compound, space group, functional, spin-orbit-induced spin splitting in the valence band [meV], conduction-electron spin splitting [meV]
ordered Mg0.2Zn0.8O, P3m1, r2SCAN with spin–orbit coupling, 0.00, 0.00